DFT results

[r2SCAN+rVV10] Ge(110) with a single hydrogen atom chemisorbed on each first-layer germanium atom, etch step Cl2(g) → Cl (on a further Ge) + Cl (on the site's own Ge), with the surface's Ge-Ge and Ge-Ge parted, and Ge-H formed (the first reaction of Cl2 near the Ge-Ge chain bond of (*Ge)(*GeH)2GeH), 1.36 nm² cell: TS bond distance of the Cl–Cl bond cleaved in the reaction = 2.37 angstrom, lower limit of the transition-state imaginary vibrational frequency = 271 cm-1